| Formula | Symmetry | Case | Theory | Result |
|---|---|---|---|---|
| FrPbBi | Imm2 | - | HSE06 | computed band gap 1.0 eV |
| (10-11)-oriented RhCo4 surface | R-3m | film thickness 8.8 Å | PBEsol | surface energy 2.7 J m-2 |